PtCu₃ (space group #25) was studied in DFT (r2SCAN), where its optical reflectivity at a wavelength of 589 nm equals 61.79 %, its n at 589 nm equals 2.489, its k at 589 nm equals 3.726, its n at 193 nm equals 1.305 and its k at 193 nm equals 1.679. Zr₂Ta₂NbRu (space group #12) was studied in DFT (PBEsol), where its optical reflectivity at a wavelength of 589 nm equals 66.18 %, its n at 589 nm equals 3.806, its k at 589 nm equals 4.681, its n at 193 nm equals 1.230 and its k at 193 nm equals 2.728. Within DFT (r2SCAN), SnPtNi₆ (space group #123) is found to have an optical reflectivity at a wavelength of 589 nm of 67.67 %, a k at 589 nm of 4.158, a n at 193 nm of 1.443 and a k at 193 nm of 1.950. Within DFT (PBEsol), VZnCd2 (space group P4/mmm) is found to have an optical reflectivity at a wavelength of 589 nm of 39.41 %, a n at 589 nm of 2.997, a k at 589 nm of 1.952, a n at 193 nm of 0.594 and a k at 193 nm of 2.323. VCrIr₆ (space group #123) was studied in EV93, where its optical reflectivity at a wavelength of 589 nm equals 67.12 %, its n at 589 nm equals 4.628, its k at 589 nm equals 4.962, its n at 193 nm equals 0.998 and its k at 193 nm equals 2.160. Within DFT (r2SCAN), Ta2Ni7 (space group C2/m) is found to have an optical reflectivity at a wavelength of 589 nm of 59.78 %, a n at 589 nm of 3.251, a k at 589 nm of 3.776, a n at 193 nm of 1.052 and a k at 193 nm of 2.294. Hf2VIn (space group P4/mmm) (+1% biaxial strain in the (001) plane) was studied in DFT (PBEsol), where its optical reflectivity at a wavelength of 589 nm equals 48.95 %, its n at 589 nm equals 4.043, its n at 193 nm equals 1.187 and its k at 193 nm equals 1.944. SrCaRu₂O₆ (space group #123) was studied in SCAN (remark: doubtful: the run may have ended in a false, metastable or unconverged electronic or spin state), where its optical reflectivity at a wavelength of 589 nm equals 9.507 %, its n at 589 nm equals 1.870, its k at 589 nm equals 0.170, its n at 193 nm equals 1.912 and its k at 193 nm equals 1.489. SnS₂ (space group #187) (keeping the MoS₂ lattice) was studied in r2SCAN+D3(BJ), where its optical reflectivity at a wavelength of 589 nm equals 18.35 %, its n at 589 nm equals 2.486, its k at 589 nm equals 0.164, its n at 193 nm equals 3.071 and its k at 193 nm equals 2.336. In experiments on unstrained SnS2 (P-3m1), the refractive index is 2.16 (at 589 nm, least principal value). InB₃NP₃ (space group #6) (at 6 gigapascals) was studied in DFT (PBEsol), where its optical reflectivity at a wavelength of 589 nm equals 39.95 %, its n at 193 nm equals 1.611 and its k at 193 nm equals 2.332. V₃Nb₅ (space group #123) was studied in DFT (r2SCAN), where its optical reflectivity at a wavelength of 589 nm equals 56.37 % and its n at 193 nm equals 0.804. Ag2GeSTe2 (space group Cmc21) (+1.6% uniaxial strain along [100]) was studied in DFT (PBEsol), where its optical reflectivity at a wavelength of 589 nm equals 30.45 %, its n at 589 nm equals 2.939, its k at 589 nm equals 1.178, its n at 193 nm equals 1.550 and its k at 193 nm equals 1.969. Cd₂Hg₂SeTe₃ (space group #38) was studied in DFT (r2SCAN), where its optical reflectivity at a wavelength of 589 nm equals 34.35 %, its n at 589 nm equals 3.456, its k at 589 nm equals 1.096, its n at 193 nm equals 1.851 and its k at 193 nm equals 2.118. SnSe (space group I4/mmm) was studied in DFT-LDA, where its optical reflectivity at a wavelength of 589 nm equals 60.42 %, its k at 589 nm equals 3.857, its n at 193 nm equals 1.346 and its k at 193 nm equals 1.579. Measurements on SnSe (orthorhombic distorted rock salt, Pnma) find a refractive index of 3.9 (300 K). Sn₅S₂SeTe₂ (space group #107) (keeping the Ge₅S₂SeTe₂ lattice) was studied in DFT (PBEsol), where its optical reflectivity at a wavelength of 589 nm equals 69.43 %, its n at 589 nm equals 3.907, its k at 589 nm equals 5.201, its n at 193 nm equals 1.224 and its k at 193 nm equals 2.241. Within DFT (r2SCAN), PdAuAg₂Sn₆ (space group #3) is found to have an optical reflectivity at a wavelength of 589 nm of 75.62 %, a n at 589 nm of 2.182, a k at 589 nm of 5.067, a n at 193 nm of 0.736 and a k at 193 nm of 1.887. Within MVS, Ti₂PSb (space group #194) (uniaxial strain ε = -1% along [11-20]) is found to have an optical reflectivity at a wavelength of 589 nm of 43.26 %, a n at 589 nm of 2.950, a k at 589 nm of 2.279, a n at 193 nm of 1.896 and a k at 193 nm of 1.938. Within DFT (r2SCAN), MgSnS2 (space group P4/nmm) is found to have an optical reflectivity at a wavelength of 589 nm of 37.58 %, a n at 589 nm of 3.905, a n at 193 nm of 2.146 and a k at 193 nm of 1.793. Hf₂Fe₂Ir₂InGa (space group #115) (keeping the Hf₂Fe₂Ir₂AlGa lattice) was studied in DFT (r2SCAN), where its optical reflectivity at a wavelength of 589 nm equals 51.48 %, its n at 589 nm equals 4.389, its k at 589 nm equals 2.672, its n at 193 nm equals 1.882 and its k at 193 nm equals 2.339. Within DFT (PBEsol), Cs3TiF6 (space group I4/mmm) is found to have an optical reflectivity at a wavelength of 589 nm of 5.577 %, a n at 589 nm of 1.617, a k at 589 nm of 0.029, a n at 193 nm of 1.902 and a k at 193 nm of 0.202. Within HSE06+BSE, PbAl₂SnO₆ (space group #38) is found to have an optical reflectivity at a wavelength of 589 nm of 17.48 % and a n at 589 nm of 2.437. Within DFT (PBEsol), FeCuSb₂O₆ (space group #146) (keeping the FeCuBi₂O₆ lattice) (remark: doubtful: the cells may be in different spin or electronic states, so their differences needn't come from the stated change) is found to have an optical reflectivity at a wavelength of 589 nm of 27.80 %, a n at 589 nm of 2.564, a k at 589 nm of 1.226, a n at 193 nm of 1.745 and a k at 193 nm of 1.187. Within G0W0+BSE, Ca₃CdS₄ (space group #47) is found to have an optical reflectivity at a wavelength of 589 nm of 18.35 % and a n at 589 nm of 2.499. Within DFT (PBEsol), BaV₂SnO₆ (space group #123) (remark: doubtful) is found to have an optical reflectivity at a wavelength of 589 nm of 20.50 %, a n at 589 nm of 2.533, a k at 589 nm of 0.512, a n at 193 nm of 1.960 and a k at 193 nm of 1.817.